First-principles data

Within DD-PBE0, amorphous In-Ga-Sn-Zn oxide (In:Ga:Sn:Zn = 2:1:1:2) (remark: a learned potential made the glass; not checked against measurements; larger cells give narrower gaps) is found to have a theoretical gap with band-tail states included of 3.05 eV.